Calculated properties

When an In atom (neighbours O at 2.10, 2.15, 2.20, 2.21, 2.21 and 2.31 Å; nearest metal Ga at 2.88 Å; 4.53 Å from the defect) at an O vacancy (charge +1; the missing O was bonded to 2 In and 1 Ga; nearest metals Ga at 1.6 Å, In at 2.5 Å, In at 2.6 Å, Zn at 2.9 Å and Ga at 2.9 Å) in amorphous indium gallium zinc oxide with an atomic ratio of In:Ga:Zn = 2:3:1 is calculated with HSE06 on r²SCAN geometries (remark: a learned potential made the glass; this form is never the stable one in HSE06), the s-like net spin within the atom's PAW radius is 0.003 electrons, the α minus β p-electron population in the atom's PAW sphere is 0.001 electrons and the local d spin magnetization in the PAW sphere is 0.000 electrons.

We ran r2SCAN meta-GGA on an O atom (bonded to 3 Ga; 3.08 Å from the defect) at an O vacancy (charge +2; the missing O was bonded to 1 In and 2 Ga; nearest metals Ga at 1.7 Å, Ga at 1.9 Å, In at 2.2 Å, In at 3.2 Å and Ga at 3.5 Å) in amorphous indium gallium oxide with an atomic In:Ga ratio of 1:2 (remark: such values missed their lab check; a learned potential made the glass) and found that its ¹⁷O quadrupolar coupling constant C_Q is 6.18 MHz and its quadrupolar asymmetry parameter ηQ is 0.33.

When a Si atom (in C6H15O3Si; bonded to 3 O, and to O of the surface) of the adsorbed product of the step O-H* + Si(OEt)4 → O-Si(OEt)3* + EtOH on amorphous SiO2 with 4.1 OH per nm² (coverage 0.69 per nm²) is calculated with r²SCAN on r²SCAN+rVV10 geometries (remark: one small patch, and a learned potential made the glass; the surface is metastable, as it has a lower form; the product may have lower forms), the Si Bader charge (ground state) is 3.21 e, the Si Bader charge (core-hole state, incl. hole charge) is 3.44 e and the Bader electron gain ΔN of the adsorbate in response to core ionization (overestimates the transferred charge) is 0.20.

When the Fe(i) defect in wurtzite AlN (P63mc, hexagonal) (charge +2, no free-carrier scattering, 1e20 defects/cm³) is calculated with HSE06 (partly with r²SCAN force constants) + T-matrix and Boltzmann transport (remark: the same calculation in r2SCAN missed its lab check on dopants that give free carriers; the defect's scattering is probably a little low), the average phonon-defect scattering rate at 2 THz due to force-constant changes only is 0.20 ns⁻¹, the average phonon-defect scattering rate at 3 THz due to force-constant changes only is 1.0 ns⁻¹, the average phonon-defect scattering rate at 4 THz due to force-constant changes only is 3.0 ns⁻¹, the average phonon-defect scattering rate at 6 THz due to force-constant changes only is 30 ns⁻¹, the average phonon-defect scattering rate at 8 THz due to force-constant changes only is 98 ns⁻¹ and the average phonon-defect scattering rate at 12 THz due to force-constant changes only is 110 ns⁻¹.

We ran HSE06 hybrid DFT on w-ZnO:Ca with Ca at 4.17% of cation sites (stress-free, one quasi-random Zn46Ca2O48 cell, single domain) (remark: not checked against measurements) and found that its piezoelectric constant e33 is 1.22 C/m2, its piezoelectric constant e31 is -0.57 C/m2, its piezoelectric constant e15 is -0.43 C/m2 and its effective piezoelectric stress coefficient e31,f of a clamped film is -1.19 C/m2.

When the Sb(Al) defect in alpha-Al2O3 (R-3c, rhombohedral) (charge +1, spin 1/2, about C3 symmetry, nucleus: Al with 6 O at 1.83 to 2.03 Å, 2.86 Å from the atom with the most spin) is calculated with r²SCAN on HSE06 geometries (remark: this charge is never the stable one), the ²⁷Al quadrupolar coupling constant is 4.57 MHz and the atomic spin population (Voronoi partitioning) is -0.001 electrons.

When Rh2 cluster adsorbed on monolayer MoTe2 (unreacted with the surface) is calculated with r²SCAN+rVV10 (remark: this method missed its lab check; an atom lies within the surface; a much lower form may have been missed), the energy of the heaped or upright form less the flat-lying form is -1.33 eV.

When the breaking of the In-O bond in a cluster model of In2O3, In(OH)2(H2O)-OIn(OH)2(H2O), on reaction with F⁻ in the aqueous phase (3 further explicit waters, etchant at 1 mol/L, a path on which the metal first binds the new group) is calculated with ωB97M-V/C-PCM//B3LYP-D4 (remark: this method missed its lab check; the metal has fewer neighbors than in many solids, so may react far more easily than its film; the metal may hold too few waters; ωB97M-V's barriers on metals are below measured ones; forms with a further bridge, which can be much lower, were left out), the free energy of activation ΔG_act (25 °C, max. rise from reactants or any prior minimum) is 27.5 kJ mol⁻¹ and the per-bond log10 TST rate (rate in s⁻¹) for 1 M etchant at T = 25 °C is 8.0.